TiZr2GeO8 in C222, no. 21, neutral Zr vacancy, 48-atom cell by DFT-r2SCAN -> mean outward displacement of first-shell atoms from the defect site 0.167 Å, largest host-atom relaxation distance 0.388 Å